Q: What does the bands' velocities (r2SCAN, with PBEsol's spin-orbit correction) give for SnRh in P2_13?
A: The plasma energy in r2SCAN is 1.81 eV.

Q: What does DFT (r2SCAN) give for Ti2ScN2 in Immm?
A: The plasma energy in r2SCAN is 3.98 eV, the resistivity at 300 K of a square wire 8 nm wide in r2SCAN is 35.3 μΩ cm, the phonon-limited resistivity at 77 K by Ziman's formula in r2SCAN is 1.37 μΩ cm, the Drude lifetime of the electrons at 300 K in r2SCAN is 11.6 fs, the rise of the phonon-limited resistivity with temperature at 300 K in r2SCAN is 0.472 % per K and the ratio of the highest to the lowest resistivity by direction in r2SCAN is 1.36.

Task: estimate the DFT (r2SCAN) result for Ni2ErP2 in I4/mmm.
Answer: plasma energy in r2SCAN 4.28 eV, resistivity at 300 K of a square wire 8 nm wide in r2SCAN 25.9 μΩ cm, phonon-limited resistivity at 77 K by Ziman's formula in r2SCAN 2.26 μΩ cm, Drude lifetime of the electrons at 300 K in r2SCAN 15.5 fs, rise of the phonon-limited resistivity with temperature at 300 K in r2SCAN 0.382 % per K and ratio of the highest to the lowest resistivity by direction 1.50

Task: estimate the DFT (r2SCAN) result for Ti4MgN5 in Immm.
Answer: plasma energy in r2SCAN 5.11 eV, resistivity at 300 K of a square wire 8 nm wide in r2SCAN 32.2 μΩ cm, phonon-limited resistivity at 77 K by Ziman's formula in r2SCAN 2.87 μΩ cm, Drude lifetime of the electrons at 300 K in r2SCAN 5.6 fs, rise of the phonon-limited resistivity with temperature at 300 K in r2SCAN 0.433 % per K and ratio of the highest to the lowest resistivity by direction 2.02

Task: estimate the DFT (r2SCAN) result for ZrHf2C3 in P-3m1.
Answer: plasma energy in r2SCAN 3.52 eV, resistivity at 300 K of a square wire 8 nm wide in r2SCAN 51.7 μΩ cm, phonon-limited resistivity at 77 K by Ziman's formula 0.95 μΩ cm, Drude lifetime of the electrons at 300 K in r2SCAN 27.2 fs, rise of the phonon-limited resistivity with temperature at 300 K in r2SCAN 0.509 % per K and ratio of the highest to the lowest resistivity by direction in r2SCAN 1.01

Q: What does the bands' velocities (r2SCAN, with PBEsol's spin-orbit correction) give for BiTc2Ti in Fm-3m (spin-orbit: if heavy)?
A: The plasma energy in r2SCAN is 3.99 eV.

Task: estimate the the bands' velocities (r2SCAN, with PBEsol's spin-orbit correction) result for full-Heusler SnPd2Sc.
Answer: plasma energy in r2SCAN 4.48 eV

Q: What does DFT (r2SCAN) give for Nb8InC4 in C2/m?
A: The plasma energy in r2SCAN is 2.79 eV, the resistivity at 300 K of a square wire 8 nm wide in r2SCAN is 53.1 μΩ cm, the phonon-limited resistivity at 77 K by Ziman's formula in r2SCAN is 8.01 μΩ cm, the Drude lifetime of the electrons at 300 K in r2SCAN is 9.3 fs, the rise of the phonon-limited resistivity with temperature at 300 K is 0.399 % per K and the ratio of the highest to the lowest resistivity by direction in r2SCAN is 2.51.

Task: estimate the DFT (r2SCAN) result for ZnPr2Sb4 in P-4m2.
Answer: plasma energy in r2SCAN 4.63 eV, resistivity at 300 K of a square wire 8 nm wide in r2SCAN 45.2 μΩ cm, phonon-limited resistivity at 77 K by Ziman's formula in r2SCAN 6.92 μΩ cm, Drude lifetime of the electrons at 300 K 6.8 fs, rise of the phonon-limited resistivity with temperature at 300 K in r2SCAN 0.345 % per K and ratio of the highest to the lowest resistivity by direction in r2SCAN 6.22

Task: estimate the the bands' velocities (r2SCAN, with PBEsol's spin-orbit correction) result for Tc2TiSb in Fm-3m.
Answer: plasma energy in r2SCAN 4.23 eV

Q: What does DFT (r2SCAN) give for InZr2C MAX phase?
A: The plasma energy in r2SCAN is 3.84 eV, the resistivity at 300 K of a square wire 8 nm wide in r2SCAN is 21.4 μΩ cm, the phonon-limited resistivity at 77 K by Ziman's formula in r2SCAN is 2.02 μΩ cm, the Drude lifetime of the electrons at 300 K in r2SCAN is 21.8 fs, the rise of the phonon-limited resistivity with temperature at 300 K in r2SCAN is 0.393 % per K and the ratio of the highest to the lowest resistivity by direction is 5.70.

Task: estimate the the bands' velocities (r2SCAN, with PBEsol's spin-orbit correction) result for NbW in Cmmm.
Answer: plasma energy in r2SCAN 7.84 eV